Calculated properties

With PBEsol ΔSCF on r2SCAN+rVV10 geometries, we obtain for an O atom (in CH2O; bonded to C, and to 2 Al of the surface) of the adsorbed product of the step OMe* → H2C=O* + H* (earlier: OMe is adsorbed alone) on bare Al(111) (coverage 0.91 per nm²) (remark: not checked against measurements; the product may have lower forms) a core-level O 1s binding-energy shift (relative to O bonded to H and C in gaseous MeOH, after adding the adsorbate-free surface's work function) of -3.03 eV.

Calculations on an O atom (bonded to 1 In, 1 Ga and 2 Zn; 3.65 Å from the defect) at an O vacancy holding two H (charge +2; as one H on metal and a hydroxyl; the missing O was bonded to 2 In and 2 Zn; nearest metals In at 1.9 Å, Zn at 2.1 Å, Zn at 2.2 Å, Ga at 3.1 Å and In at 3.2 Å) in amorphous multicomponent oxide with In, Ga and Zn cations in a mole ratio of 1:1:4 with r2SCAN (remark: not checked against measurements; a learned potential made the glass; without the cell's charged background, about 0.2 eV higher per unit of positive charge; with the core hole its sign may differ) yield an O 1s binding energy shift in the initial-state approximation, relative to the O mean in the pristine film of -0.09 eV and a defect-induced initial-state shift in the O 1s binding energy of the same atom of -0.01 eV.

With r2SCAN, we obtain for an O atom (bonded to 3 In and 1 Zn; 3.52 Å from the defect) at an O vacancy holding two H (charge +2; as one H on metal and a hydroxyl; the missing O was bonded to 1 In, 1 Ga and 2 Zn; nearest metals Zn at 2.0 Å, Zn at 2.0 Å, In at 2.2 Å, Ga at 2.4 Å and Zn at 3.4 Å) in amorphous multicomponent oxide with In, Ga and Zn cations in a mole ratio of 1:1:2 (remark: such values missed their lab check; a learned potential made the glass) a ¹⁷O quadrupolar coupling constant C_Q of -1.73 MHz and an EFG asymmetry parameter η of 0.20.

Calculations on the band of the symmetric C-H stretch of CH3 bonded to C (2 modes per cell) at the reacting site before the step O-H* + O-SiH2(NEt2)* → (O)2SiH2* + HNEt2 (earlier: SiH2(NEt2)2 binds at O-H and loses NEt2 as HNEt2) on a-InGaZnO$_{4}$ surface at a coverage of 6.9 OH/nm² (cell area 1.2 nm²) with rev-vdW-DF2 (remark: not checked against measurements; one small patch, and a learned potential made the glass) yield a surface-normal component of the infrared intensity per cell of 9.3 km/mol.

Calculations on the silicon nitride wet-etch step in which water, aided by H$_{2}$SO$_{4}$, cleaves the Si-N bond of the model cluster Si(NHSiH$_{3}$)$_{2}$F-NHSiH$_{3}$ in aqueous solution (associative mechanism, 3 additional explicit waters, preformed etchant complex at 1 mol/L) with PBE0-D3(BJ)/SMD//B3LYP-D4 (remark: this method missed its lab check; no saddle was found, so a constrained structure stands in for it) yield a Gibbs free energy of the first transition state (Si-O bond formation) relative to the separated reactants at 25 °C of 30.6 kJ/mol.

With ωB97X-D3(BJ), we obtain for gaseous CoCp(C2Me2)(CO)⁺ (doublet, cation of: (2-butyne)(carbonyl)(cyclopentadienyl)cobalt) a length of the shortest bond between central Co and ligand C of 1.846 Å, a longest Co–C distance from the central atom to a ligand of 2.175 Å, a C-Co-C2Me2 angle of 99 degrees, a C–Co–Ct angle (Ct = cyclopentadienyl centroid) of 126 deg and a C2Me2-Co-Cp angle of 131 degrees.

With r2SCAN+rVV10, we obtain for Ni_5 on ML 1T-PtSe$_{2}$ (energetically best mounded or standing shape) (remark: the heaped form may be barely stable, or a saddle) a shortest Ni-Ni distance in the cluster of 2.30 Å, a shortest distance to a surface Se atom of 2.28 Å, a Bader net charge on the supported cluster (positive = electron-deficient) of 0.88 e, a Hirshfeld net spin population N↑ − N↓ of the cluster of 3.3 μB and a binding energy of the cluster to the surface, relative to the free cluster in the same frozen geometry (positive if bound) of 5.40 eV.

With r2SCAN+rVV10//rev-vdW-DF2, we obtain for the reaction Ta(NH3)Cp(CO)2* → Ta(NH2)Cp(CO)2* + H* on N-terminated ε-TaN(10-11) (remark: this method puts whole depositions too far uphill; a bond is so stretched that an adsorbate may be little more than its pieces; a pose with a barely broken bond is lower) a reaction energy with each species adsorbed separately of -1.47 eV.

Calculations on a single Pd adatom on bare CoSi2(111), ending in a Si-Co-Si trilayer with r2SCAN+rVV10 (remark: this method missed its lab check on metal adatoms) yield an adsorption energy relative to the free atom (negative = bound) of -5.428 eV.

Calculations on a C atom (in C6H13O3V; bonded to H, O and 2 C) of the adsorbed product of the step O-VO(OiPr)2* + H → O-VO(OiPr)(OCMe2)* + H2 (earlier: VO(OiPr)3 binds at O-H and loses OiPr as iPrOH) on α-cristobalite SiO$_{2}$ (101) with silanol number α$_{OH}$ = 4.9 nm⁻² (single silanols) (areal coverage of 0.61 per square nanometer) with r2SCAN ΔSCF on r2SCAN+rVV10 geometries (remark: its lab check passed, but had no case like this; the product may have lower forms) yield a C 1s BE (vs. E$_{vac}$ of the adsorbate-free surface, one-point calibration to experiment) of 291.50 eV.

With r2SCAN on HSE06 geometries, we obtain for Re incorporated on the Ga sublattice in monoclinic Ga$_{2}$O$_{3}$ (charge +3, spin 1/2, on the Ga site with 6 O at a mean 2.00 Å, about Cs symmetry, nucleus: Re with 6 O at 1.86 to 2.02 Å, part of the defect and with the most spin) (remark: transition-metal guests' couplings missed their lab check; the orbital term is left out, and may be large) an anisotropic ¹⁸⁷Re hyperfine constant b (A∥ = a + 2b) of -215 MHz.

Calculations on a Hf atom (bonded to 6 O at 2.08 to 2.34 Å; 2.1 Å from the defect's centre; 1.1 Å into the orthorhombic Hf0.5Zr0.5O2 from the interface) at an O vacancy (charge -1; spin moment 1 μB; at the interface) in a stack of interface model of orthorhombic Hf$_{0.5}$Zr$_{0.5}$O$_{2}$(100) on a-Al$_{2}$O$_{3}$ with PBEsol ΔSCF on HSE06 geometries (remark: atoms' shifts narrowly missed their lab check; one small model of the interface; the alloy is an ordered stand-in; includes a move of the unpaired electrons, which photoemission may not show; the frozen core made Hf's shifts 21% too large in test molecules) yield a core-hole screening contribution to the Hf 4f BE shift, referenced to the average over interior sites of defect-free o-Hf$_{0.5}$Zr$_{0.5}$O$_{2}$ of -0.64 eV.

Calculations on the splitting of CHCHCHCCH* into CHCHCH* and CHC* on the NiAl(100) surface with aluminum as the outermost layer with RPBE//rev-vdW-DF2 yield an activation energy from the adsorbed reactant of 1.62 eV.

Calculations on an O atom (of a hydroxyl; neighbours In at 2.22 Å (which has 5 O), Ga at 2.22 Å (6 O), In at 2.43 Å (6 O); H at 0.971 Å; 0.97 Å from the defect) at interstitial H (charge +1; as a hydroxyl; nearest metals In at 2.6 Å, Ga at 2.6 Å, In at 2.7 Å, In at 2.8 Å and In at 3.5 Å) in amorphous In-Ga oxide (In:Ga = 2:1) (1 eV broadening, energy scale calibrated to ZnO's measured peak) with r2SCAN with half a core hole (remark: not checked against measurements; a learned potential made the glass) yield a σ$_{peak}$ of the O K-edge absorption (single peak) of 1.28 Mb.

Calculations on an O vacancy in amorphous In-Ta oxide (In:Ta = 5:1) (mean over sites, Fermi level at the conduction band minimum, against ½O2) with DD-PBE0 (remark: a learned potential made the glass; not checked against measurements; single trapped electrons weren't searched, and may be lower in hybrids) yield a formation energy in charge state +2 of 3.17 eV.

Calculations on the As_Ga centre near the interface of Al$_{2}$O$_{3}$-capped In$_{0.5}$Ga$_{0.5}$As(110) (d = 9.1 Å from interface 2 into In$_{0.5}$Ga$_{0.5}$As, bottom (110) face of In$_{0.5}$Ga$_{0.5}$As facing Al$_{2}$O$_{3}$, 4-fold As coordination) with r2SCAN (remark: one site in one model; shallow levels aren't counted) yield a charge state stable throughout the band gap of In$_{0.5}$Ga$_{0.5}$As of 1 e.

With PBEsol (partly with r2SCAN force constants) + T-matrix and Boltzmann transport, we obtain for a substitutional Co impurity in C [Fd$\bar{3}$m, #227] (charge state -2, 3 unpaired electrons, free-carrier scattering neglected, defect concentration 1 × 10²⁰ cm⁻³) (remark: the same calculation in r2SCAN missed its lab check on dopants that give free carriers; leaves out scattering by the defect's spin or reorientation; from a small supercell, whose images affect the defect strongly) an average inverse relaxation time for phonon-defect scattering at 4 THz (force-constant change ΔK only) of 0.22 ns⁻¹, an average inverse relaxation time for phonon-defect scattering at 6 THz (force-constant change ΔK only) of 1.2 ns⁻¹, an average inverse relaxation time for phonon-defect scattering at 8 THz (force-constant change ΔK only) of 4.2 ns⁻¹, an average inverse relaxation time for phonon-defect scattering at 12 THz (force-constant change ΔK only) of 53 ns⁻¹, an average inverse relaxation time for phonon-defect scattering at 16 THz (force-constant change ΔK only) of 190 ns⁻¹ and an average inverse relaxation time for phonon-defect scattering at 24 THz (force-constant change ΔK only) of 97 ns⁻¹.

Calculations on F incorporated on the O sublattice complexed with Hf incorporated on the Y sublattice in bixbyite Y$_{2}$O$_{3}$ (minimum-energy configuration at every charge state) with DD-r2SCAN (remark: the supercell may bias an open shell's anisotropy; not checked against measurements) yield a lowest eigenvalue of the elastic dipole tensor in charge state -1, with the Fermi level at the VBM (positive for lattice expansion) of -0.8 eV, a middle eigenvalue of the elastic dipole tensor, charge state -1, E$_{F}$ at the valence band maximum (positive for lattice expansion) of 2.3 eV and a most positive principal value of the elastic dipole tensor for charge state -1, Fermi level pinned at the VBM (positive for an expansive defect) of 6.9 eV.

With RPBE ΔSCF on r2SCAN+rVV10 geometries, we obtain for a surface Pt atom (bonded to 9 Pt, and to Cl of the adsorbate; level with the adsorbate-free surface's top heavy atom; one of 6 alike) beside reacted Cl2 (split into 2 × Cl (on Pt)) on adsorbate-free Pt(111) (areal coverage of 0.94 per square nanometer) (remark: other products may be lower) a Pt 4f7/2 BE (vs. E$_{F}$, one-point calibration to experiment) of 70.93 eV and a Pt 4f7/2 CLS relative to the substrate component of -0.13 eV.

Calculations on a zero-bias junction of w-Zn$_{0.67}$Mg$_{0.33}$O(0001) with Si-terminated CoSi$_{2}$(111) on both sides (8 cation planes thick, ordered alloy with zigzag chains of the rarer cation, fluorite-type CoSi2 strained to fit the film, single domain) with PBEsol with a finer k-mesh on r2SCAN+rVV10 geometries (remark: the same calculation in HSE06 missed its lab check; an electrode reconstructed; an interface reacted; a band edge is near the Fermi level in r2SCAN+rVV10, so carriers may spill into the film) yield an electron Schottky barrier height with polarization pointing away from the interface of -0.45 eV, an E$_{C}$ − E$_{F}$ at the interface that the polarisation points towards of -0.13 eV, an E$_{F}$ − E$_{V}$ at the interface that the polarisation points away from of 2.06 eV and a p-type SBH (polarization into the interface) of 1.74 eV.

Calculations on an O atom (bonded to 2 In and 2 Zn; 3.12 Å from the defect) at an O vacancy (charge 0; the missing O was bonded to 2 In and 2 Zn; nearest metals In at 1.7 Å, In at 2.0 Å, Zn at 2.1 Å, Zn at 2.5 Å and In at 3.6 Å) in amorphous indium zinc oxide with an atomic In:Zn ratio of 1:1 with HSE06 on r2SCAN geometries (remark: such values missed their lab check; a learned potential made the glass) yield a ¹⁷O quadrupolar coupling constant C_Q of 1.96 MHz.

Calculations on theta-phase CuAl$_{2}$, (112)[1$\bar{1}$0] symmetric tilt GB, Ni on Al site (one impurity atom per 0.83 nm²) with RPBE (remark: not checked against measurements; the fracture surfaces are metastable) yield a Rice-Wang change in work of separation per solute atom, solute at its most stable site on either fracture surface (negative if embrittling) of -0.22 eV.

With PBEsol on HSE06 geometries, we obtain for B incorporated on the Al sublattice complexed with a N interstitial in AlN (charge 0, spin 1/2, about Cs symmetry, nucleus: Al with 4 N at 1.86 to 1.88 Å, 2.93 Å from the atom with the most spin) an e²qQ/h of ²⁷Al of 5.20 MHz and an atomic spin population (Voronoi partitioning) of 0.004 electrons.

With HSE06, we obtain for C incorporated on the O sublattice in ZnO (net magnetization 1 μB (q = +3), 0 μB (q = +2), metastable geometry for q = +3) (remark: one charge is never the lowest (negative U)) a configuration coordinate displacement ΔQ for the +3/+2 transition of 6.07 amu^½ Å and a largest atomic displacement between the +3 and +2 charge states of 0.37 Å.

With rev-vdW-DF2, we obtain for an ordered monolayer of the thiol C6H5F9S (R-SH → RS* + ½ H2, R = 1H,1H,2H,2H-perfluorohexyl) on bare Ta(110) substrate (molecular coverage 3.72 nm⁻², 2 per periodic cell) (remark: not checked against measurements) a ΔE$_{rxn}$ per molecule (vs uncoated surface + gas, negative if favourable) of -3.18 eV, an areal reaction energy ΔE/A (uncoated surface and gas as reference, ΔE < 0 favorable) of -11.9 eV/nm² and a substrate workfunction (WF) before SAM deposition of 4.99 eV.

With harmonic transition-state theory on optB88-vdW//rev-vdW-DF2, we obtain for NH$_{2}$NH(a) → NH$_{2}$N(a) + H(a) on the Rh(100) facet (remark: the same calculation in rev-vdW-DF2 missed its lab check on barriers) a log10 of the forward rate coefficient in s⁻¹ at 200 °C of 4.6, a log10 of the forward rate coefficient in s⁻¹ at 300 °C of 6.3, a log10 of the forward rate coefficient in s⁻¹ at 400 °C of 7.5 and a 300 °C reverse rate constant per site at unit coverages, log10(k/s⁻¹) of 3.4.

Calculations on hydrogen interstitial (H_i) in a-In-Hf-Zn-O with In:Hf:Zn = 3:1:2 (sample mean) with HISS + transition-state theory with r2SCAN prefactors (remark: a learned potential made the glass; the activation energy is too high, to judge by measurements on In-Ga-Zn oxides) yield a log D (base 10, D in cm²/s) at 100 °C with E$_{F}$ pinned at the CBM and trapping in the -1 charge state of -21.5, a log D (base 10, D in cm²/s) at 200 °C with E$_{F}$ pinned at the CBM and trapping in the -1 charge state of -17.2, a log D (base 10, D in cm²/s) at 300 °C with E$_{F}$ pinned at the CBM and trapping in the -1 charge state of -14.4 and a log D (base 10, D in cm²/s) at 400 °C with E$_{F}$ pinned at the CBM and trapping in the -1 charge state of -12.4.

Calculations on a near-interface dangling-bond defect on a Si atom bonded to three O atoms, in SiO$_{2}$ on (001) silicon (model 3) (3.6 Å into the amorphous SiO2 from interface 2, total charge 0, reaction: Si-H + HCl → Si-Cl + H2) with RPBE (remark: one path at one site in one model; not checked against measurements) yield an E$_{rel}$ of the initial state (ref. charge-neutral passivated site alone and free HCl) of 0.47 eV, a ΔE$_{TS}$ relative to a lone neutral passivated DB and HCl gas of 1.95 eV, an energy of the reaction end point, taking the isolated charge-neutral passivated site plus HCl(g) as zero of 0.09 eV and a ΔE$_{rxn}$ (separated reactants → separated products) of -0.56 eV.

Calculations on a Zn atom (neighbours O at 1.98, 1.98, 2.00, 2.15 and 2.25 Å; nearest metal Zn at 2.77 Å) in amorphous Ga-Zn oxide (Ga:Zn = 1:1) (defect-free, quenched sample 4) with r2SCAN ΔSCF (remark: not checked against measurements; a learned potential made the glass) yield a Zn 2p core-level binding energy shift relative to the Zn average in the defect-free film of -0.23 eV.

With TASK, we obtain for H at an interstitial site near the interface between HfO$_{2}$/SiO$_{2}$ and strained Si$_{0.75}$Ge$_{0.25}$(001) (in-plane lattice parameter of Si) (0.6 Å into the amorphous SiO2 from interface 4, the lower (001) face of Si0.75Ge0.25 against SiO2, bonded to 2 Si at charge +1, bonded to 1 Si at charge -1) (remark: one site in one model; its depth differs with its charge; the same calculation in HSE06 missed its lab check) an effective correlation energy U_eff at charge state 0 of 0.90 eV.

Calculations on As-substituted diamond (Fd-3m, As/(As+C) = 1.56%, As content 2.8×10²¹ cm⁻³) (neutral dopants on a regular lattice, r2SCAN cell of the dopant-free crystal, SOC off) with r2SCAN (remark: the same calculation in HSE06 missed its lab check; the Fermi level is uncertain) yield a Fermi level position with respect to the valence band edge (E$_{F}$ − E$_{v}$) of 4.524 eV.

Calculations on Ru incorporated on the Al sublattice in alpha-Al$_{2}$O$_{3}$ (charge +1, spin 1, about C1 symmetry, nucleus: O with 3 Al at 1.87 to 2.01 Å and 1 Ru at 1.93 Å, 1.93 Å from the atom with the most spin) with HSE06 yield a p contribution to the site's PAW-sphere spin magnetisation of 0.066 electrons.